First-principles data

[DFT (PBEsol)] V-Mo-Ru compound V2MoRu (space group No. 225): D(E) averaged from about 0.2 eV below to about 0.2 eV above EF = 0.531 states/eV per atom, G_VRH = 126.9 GPa, aggregate Young's modulus Y (VRH) = 328.4 GPa, elastic tensor component C11 = 503.9 GPa, elastic tensor component C12 = 146.0 GPa, elastic tensor component C44 = 100.6 GPa
[SCAN] Sc-Pt-Ga compound ScPt2Ga (space group No. 123): D(E) averaged from about 0.2 eV below to about 0.2 eV above EF = 0.293 states/eV per atom, mean carrier speed at the Fermi energy = 8.135 10⁵ m/s
[DFT (PBEsol)] Ni-Cu-Sn compound NiCu2Sn4 (space group No. 12), +2% uniaxial deformation along [001], cell otherwise fixed: D(E) averaged from about 0.2 eV below to about 0.2 eV above EF = 0.372 states/eV per atom, ΔE vs. the undeformed cell = 3.468 meV/atom, uniaxial normal stress (compression negative) = 2.768 GPa
[DFT (PBEsol)] Sr-Pd-Sn compound SrPdSn3 (space group No. 107): D(E) averaged from about 0.2 eV below to about 0.2 eV above EF = 0.339 states/eV per atom, Drude ħω_p (rms average over x, y and z) = 4.558 eV, intraband plasma frequency ωp (E ∥ ab) = 4.899 eV, Drude plasma energy ħω_p along the c axis = 3.785 eV, orientationally averaged ρλ figure of merit = 19.17 10⁻¹⁶ Ω m², product of resistivity and electron mean free path in the ab plane = 17.20 10⁻¹⁶ Ω m²